Simulation summary

zero-bias junction of FE Hf0.5Zr0.5O2(001) (Pca2_1) with Ta-terminated TaN(111) on both sides, 8 cation planes thick, ordered alloy, rock-salt TaN strained to fit the film, abrupt single-domain model, polarization counted from cubic fluorite, with 1/2 O added and 1/2 H added for each outermost cation at its top interface, polarized toward the top interface by LDA on r2SCAN+rVV10 geometries (remark: not checked against measurements; an electrode reconstructed; an electrode reconstructed in the reference capacitor; includes any change in the interface's reconstruction) => reaction energy for hydroxylating the stoichiometric interface from O2 and H2 at 0 K, uncorrected -5.65 eV per OH added
gaseous AsMe2(SMe), name: (methanethiolato)dimethylarsine by binary-encounter-Bethe (BEB) theory on G0W0 levels//ωB97X-D3(BJ) (remark: not checked against measurements) => 70 eV total electron ionisation (EI) cross-section 18.3 Å², 100 eV total electron ionisation (EI) cross-section 17.3 Å², 200 eV total electron ionisation (EI) cross-section 13.0 Å², 500 eV total electron ionisation (EI) cross-section 7.36 Å², 1000 eV total electron ionisation (EI) cross-section 4.39 Å²
Si (Fd-3m) with Mn on 3.12% of the Si sites (1.5×10²¹ cm⁻³), periodic array of neutral dopants, at the undoped r2SCAN lattice, no spin-orbit coupling by r2SCAN meta-GGA (remark: not checked against measurements; its carriers are neither clearly free nor bound; the valence band edge is ill-defined) => calculated centroid of the lowest majority-spin in-gap impurity band above the VBM 0.13 eV, calculated lower edge of the lowest majority-spin in-gap impurity band relative to the VBM -0.09 eV, calculated upper band edge of the lowest majority-channel dopant band within the bandgap, referenced to the VBM 0.90 eV, occupancy of the lowest majority-spin impurity band in the band gap 79 %, manganese share of the lowest majority-spin impurity-derived band in the band gap 35 %, localisation on the atoms neighbouring Mn of the lowest majority-spin in-gap impurity band 29 %
scandium-doped In2O3 (Ia-3) containing 4.8×10²⁰ cm⁻³ of substitutional Sc_In (1.56% of that sublattice), periodic array of neutral dopants, site beside 6 O, at the undoped r2SCAN lattice, site symmetry 2, no spin-orbit coupling by TASK on r2SCAN geometries (remark: not checked against measurements; another form is close in energy, and other methods may prefer it) => electron–dopant coupling strength (RMS matrix element × cell volume, Δk = 0.54 Å⁻¹, 0.99 eV from the CB edge) 76 eV Å³
aqueous cleavage of the Si-H bond of Si(CH3)3-H (a cluster model of hydrogen-rich SiC or SiCO) by F⁻, 3 further explicit waters, etchant at 1 mol/L, an alternative to the lowest path found, associative path by ωB97M-V/SMD//B3LYP-D4 (remark: this method missed its lab check) => activation free energy at 25 °C (largest rise from the reactants or any earlier minimum) 116.7 kJ mol⁻¹
diamond cubic Si (space group Fd-3m), In on Si's site next to Se on Si's site, in its lowest form at each charge by HSE06 hybrid DFT => ΔEf (q = 0) at a hydrostatic volume change ΔV/V0 = -1.5% 140 meV, ΔEf (q = 0) at a hydrostatic volume change ΔV/V0 = +1.5% -140 meV, change in defect formation energy at -2% biaxial strain in the (001) plane, most favorable orientation, charge state 0 191 meV, change in defect formation energy at +2% biaxial strain in the (001) plane, most favorable orientation, charge state 0 -283 meV, change in defect formation energy at -1% strain under uniaxial stress along [110] for charge state 0, most favorable orientation 32 meV, change in defect formation energy at +1% strain under uniaxial stress along [110] for charge state 0, most favorable orientation -86 meV
rhombohedral BTO (space group R3m, No. 160), Li_Ti by r2SCAN meta-GGA (remark: this charge state isn't settled) => r_min(Li–O), charge state q = 0 1.89 angstrom, lithium displacement from the lattice site in the 0 charge state 0.54 angstrom, r_min(Li–O), charge state q = -3 2.14 angstrom, lithium displacement from the lattice site in the -3 charge state 0.17 angstrom
TiB2 (space group P6/mmm), C migration by the interstitial mechanism, in the fastest direction, within the (001) plane by r2SCAN+rVV10 + harmonic transition-state theory on rescaled r2SCAN geometries and vibrations (remark: not checked against measurements; one hop wasn't confirmed by a DFT saddle, so a barrier may be higher; most of the impurity would be trapped at vacancies, so a measured diffusivity would be lower; reaching this path from the most stable site may cost more) => log10 diffusivity (m²/s, T = 100 °C) -8.8, log10 diffusivity (m²/s, T = 400 °C) -8.3, log10 diffusivity (m²/s, T = 800 °C) -8.1, activation energy for diffusion from the Arrhenius slope at 400 °C 0.08 eV, log10 D0 (D0 in m²/s, T = 400 °C) -7.7